Calculated properties

Sn<sub>4</sub>Sc<sub>3</sub>Si [#174]
functional: PBEsol
formation energy: -0.49 eV atom⁻¹

Bi<sub>2</sub>ScSbTe<sub>6</sub> [#6], two-dimensional (2D) nanosheet, 1 layer
functional: HSE06+D3
average nearest-neighbour interatomic distance: 2.950 Å
thickness excluding van der Waals radii: 7.372 Å
unit-cell parameter a: 4.259 Å
lattice constant b: 7.440 Å

Cd<sub>2</sub>MgSe<sub>3</sub> [#44], (010) face, 19.2 Å film
functional: HSEsol
computed direct band gap: 2.271 eV

HgRb<sub>2</sub>O<sub>2</sub> [#139], (110) face, 5.8 Å film
functional: r2SCAN
VBM depth below vacuum: 3.81 eV

Ca<sub>5</sub>P<sub>3</sub>H [#193], neutral point defect Ar<sub>i</sub>, 36-atom cell
functional: HSE06
computed max. energy gap near E<sub>F</sub>: 1.530 eV
computed gap between the highest occupied and lowest unoccupied levels: 1.530 eV

GaAl<sub>2</sub>Pt<sub>3</sub>Zr<sub>3</sub> [#38]
functional: optB88-vdW
remark: doubtful: it includes the strain energy of another functional's geometry
mixing enthalpy with respect to P-62m ZrPtGa and P-62m ZrPtAl: -0.596 meV/atom

Mo<sub>8</sub>TaTi<sub>3</sub> [#71]
functional: PBEsol
formation energy: -0.17 eV atom⁻¹

AlGaP<sub>2</sub> [#156], neutral point defect Va<sub>P</sub> (next to 3 Al and 1 Ga), 36-atom cell, from the pure elements
functional: PBEsol
energy of formation: 3.86 eV

MgLaPd [P-62m], neutral Mg-on-La antisite, 27-atom cell, from the pure elements
functional: TM
remark: doubtful: it includes the strain energy of another functional's geometry
energy of formation: 1.01 eV

MgCu2In [P63/mmc], (10-10) surface, 11.3 Å film
functional: LDA
work function: 4.25 eV

VTiW<sub>2</sub>O<sub>8</sub> [#44], neutral point defect Va<sub>W</sub> (site 1 of 2), 36-atom cell
functional: PBEsol
electronic DOS in a window of about ±0.4 eV centered on the Fermi energy: 0.390 states/eV per atom
spin polarisation near the Fermi level: 23.53 %
total magnetization of the cell: 4.743 Bohr magnetons
max. atomic spin moment m<sub>s</sub>: 1.356 Bohr magnetons

Sn<sub>2</sub>Au<sub>3</sub>Ge<sub>2</sub> [#12], (110) face, 11.3 Å film
functional: AM05
electronic DOS in a window of about ±0.2 eV centered on the Fermi energy: 0.360 states/eV per atom

SnCd<sub>2</sub>SiP<sub>4</sub> [#82], (100) face, 14.4 Å film
functional: HISS
VBM depth below vacuum: 5.55 eV

YMn4Si2 [Cmmm]
functional: PBEsol
formation energy: -0.56 eV atom⁻¹

HfCoSi [Pnma]
functional: r²SCAN+rVV10
electronic DOS in a window of about ±0.4 eV centered on the Fermi energy: 0.639 states/eV per atom

AlGa<sub>2</sub>MgCa [#119]
functional: r2SCAN
atomic volume: 20.9 Å^3/atom

HgNaPO<sub>4</sub> [#63], point defect S<sub>O</sub> (site 2 of 2), 1 in 16
functional: r2SCAN
unit-cell parameter a: 5.998 Å
lattice constant b: 9.369 Å
c-axis length: 6.647 Å
d<sub>avg</sub> (doped site to nearest atom): 2.057 Å
per-atom volume change ΔV/V<sub>0</sub>: 4.826 %

Mo<sub>2</sub>NbSe<sub>6</sub>, neutral point defect Va<sub>Se</sub> (next to 1 Mo and 2 Nb) in a sheet, 27-atom cell
functional: HSE06
remark: doubtful
conduction band minimum below the vacuum level: 5.47 eV

Ni3Al8 [C2/m], Cu substituting for Ni (next to 12 Al), 1 in 9
functional: PBEsol
ΔE<sub>sub</sub>: 0.77 eV

fluorite-type cobalt disilicide [#225], point defect Na<sub>Si</sub>, 1 in 16
functional: HSE06
ΔE<sub>sub</sub>: 3.68 eV

Ti<sub>3</sub>Zr<sub>5</sub>N<sub>8</sub> [#35], neutral point defect Va<sub>Ti</sub> (site 1 of 2), 32-atom cell, from the pure elements
functional: HSE06
remark: doubtful: it includes the strain energy of another functional's geometry
energy of formation: 2.95 eV

V<sub>3</sub>B<sub>4</sub> [#71], (010) face, 7.5 Å film
functional: HISS
computed bandgap: 0.00 eV

Zn<sub>2</sub>PdMg<sub>4</sub> [#166], (0001) face, 14.4 Å film
functional: PET-OMat-S (machine-learned potential)
surface energy σ: 0.68 J m⁻²

Ta<sub>2</sub>AlScO<sub>8</sub> [#10], point defect Hg<sub>Al</sub>, 1 in 4
functional: r2SCAN
total magnetization of the cell: 1 Bohr magnetons
max. atomic spin moment m<sub>s</sub>: 0.222 Bohr magnetons

Ni<sub>6</sub>AuPd<sub>5</sub>Co<sub>2</sub> [#5]
functional: EAM (force field)
isotropic aggregate V<sub>S</sub>: 2.030 km s⁻¹
elastic-constant Debye temperature T<sub>D</sub>: 289.8 K

lead zirconate titanate 50/50 [#8], neutral point defect Va<sub>O</sub> (next to 1 Pb, 1 Ti and 1 Zr), 40-atom cell
functional: TASK
computed gap between the highest occupied and lowest unoccupied levels: 1.771 eV

PdNbSi [#62], (010) face, 9.4 Å film
functional: optB88-vdW
electronic DOS in a window of about ±0.2 eV centered on the Fermi energy: 0.768 states/eV per atom

AgCu7 [P4/mmm], (110) surface, 5.5 Å film
functional: LDA
work function: 4.75 eV

SnHgAg<sub>2</sub>S<sub>2</sub>Te<sub>2</sub> [#5], point defect Bi<sub>S</sub>, 1 in 8
functional: r2SCAN
ΔE<sub>sub</sub>: 1.41 eV

barium metatitanate [#11]
functional: GW (G0W0@r²SCAN)
computed direct band gap: 5.827 eV
experimental value: BaTiO3 (P4mm): smallest direct gap 3.05 eV (298 K, optical absorption)

Ru<sub>5</sub>Nb<sub>4</sub>Ta [#83], (110) face, 10.1 Å film
functional: PBEsol
surface energy σ: 2.69 J m⁻²

Al<sub>2</sub>MoTi [#44], (010) face, 12.6 Å film
functional: HSE06
remark: doubtful: it includes the strain energy of another functional's geometry
surface energy σ: 2.00 J m⁻²